Simulation summary

Pa2PbC (space group #194); DFT-r2SCAN; heat of formation -0.39 eV per atom
Tl2Pd3Se4 (space group #69); r2SCAN+rVV10; volume per atom 23.7 Å³ per atom
BaAl2TeI6 (space group P1); r2SCAN+rVV10; shear modulus G 5.7 GPa; E 14.7 GPa
RuAsP (space group P2/m); DFT-r2SCAN; maximum eigenvalue of the hole effective-mass tensor 0.49 m0; VB1–VB2 splitting at the VBM 0.47 eV; minimum energy separation to the next conduction band for states near the CBM 0.36 eV; minimum VB1–VB2 splitting over states near the VBM 0.40 eV; magnitude of the exchange splitting of the conduction band edge 0.00 eV; depth of the highest opposite-spin valence state below the valence band maximum 0.00 eV
CsAu2F7 (space group #9); DFT-HSE06; calculated energy gap 4.14 eV
aluminum orthoarsenate (AlAsO4) (space group #109); DFT-r2SCAN; static εr 13.8
Cs2Pd3S4 (space group #69); r2SCAN+rVV10; calculated EP at the smallest direct gap 0.25 eV
RhIrI4Cl2 (space group #5); DFT-HSE06; calculated energy gap 1.99 eV
lithium aluminum tetrabromide (LiAlBr4) (space group #82); DFT-HSE06; calculated direct band gap 5.97 eV
LiPt2Cu (space group #166); r2SCAN, harmonic; r2SCAN frequency of the lowest optical mode at Γ (negative values denote imaginary frequencies) 43 cm⁻¹; frequency of the top phonon branch at Γ at the r2SCAN level, ignoring LO-TO splitting 439 cm⁻¹; lowest cell-doubling phonon frequency (r2SCAN, negative if imaginary) 23 cm⁻¹; max. imag. phonon freq. (r2SCAN, listed as negative, 0 if none) 0 cm⁻¹; highest phonon frequency calculated with r2SCAN 454 cm⁻¹; centre of gravity of the r²SCAN vibrational density of states 187 cm⁻¹
Mg3NF3 (space group #221); DFT-r2SCAN; volumetric mass density 3.21 g/cm3; cohesive energy of the solid 4.61 eV per atom [observed: density = 3.18 g/cm³ (cubic, X-ray density, powder X-ray diffraction)]
HfCl2F2 (space group P2/c); DFT-r2SCAN; clamped-ion dielectric permittivity ε(∞) 2.58
DyTl3 (space group #221); DFT-r2SCAN; volume per atom 26.3 Å³ per atom
ScTiPt2 (space group #225), compare: mixture; DFT-PBEsol; PBEsol equilibrium volume 16.36 Å³ per atom; PBEsol formation energy -0.959 eV per atom
Pb2BrCl3 (space group #224); r2SCAN+rVV10; heat of formation -1.31 eV per atom
niobium(IV) oxychloride (NbOCl2) (space group #31), gap: HSE06, wavelength: 589, thickness: 500; DFT-r2SCAN; calculated EP at the smallest direct gap 0.01 eV
Rh3In2S2 (space group R-3m); DFT-r2SCAN; calculated energy gap 0.00 eV
YAgCr2O8 (space group #82); DFT-r2SCAN; electron Fröhlich coupling constant α 2.65; Fröhlich polaron binding energy for electrons 126.6 meV; Fröhlich αh 5.15; hole Fröhlich polaron binding energy E_pol 256.4 meV; mean LO-phonon energy ELO 46 meV; ε∞ (polaron model input) 5.70
Heusler Fe2VSi; DFT-r2SCAN; integrated solar absorptance A_sol of an optically flat surface 44 %; plasmonic FOM (−Re ε/Im ε) at 633 nm 0.00; reflectance at 633 nm 55 %; reflectivity difference ΔR between polarisations at λ = 633 nm 1 points; second-largest principal plasma energy ħω_p as a fraction of the largest 1
cesium tetratellurite (Cs2Te4O9) (space group #160); DFT-r2SCAN; volume per atom 19.8 Å³ per atom
CsNb2HO5 (space group #109); PBE0; heat of formation -2.32 eV per atom
Dy3GaO6 (space group Cmc21); DFT-r2SCAN (remark: without LO-TO splitting); ω_max(Γ) 677 cm⁻¹
NaCrSe2 (space group R-3m); DFT-HSE06; calculated energy gap 1.43 eV
Rb2PbGeCl6 (space group #7); DFT-HSE06; calculated energy gap 3.28 eV